Calculated properties

According to r2SCAN ΔSCF on r2SCAN+rVV10 geometries, a surface Zn atom (bonded to 2 O, and to 2 F of the adsorbate; 0.2 Å above the adsorbate-free surface's top heavy atom) beside intact adsorbed MoF6 on bare (10-10) facet of hexagonal wurtzite ZnO (adsorption density 0.75 nm⁻²) (remark: its lab check passed, but had no case like this; its calibration, in a metal, may not carry over; at best metastable, as a reacted form is lower; a bond of the surface opens) has an EB(Zn 2p3/2) (adsorbate-free surface E_vac = 0, calibrated to one experimental line) of 1027.10 eV.